Calculations on Lu3Ni6Si2 [#229] with r2SCAN meta-GGA yield a calculated band gap of 0.0 eV.
Calculations on Ca2NbO4 [#55] with r2SCAN meta-GGA yield a calculated band gap of 0.7 eV.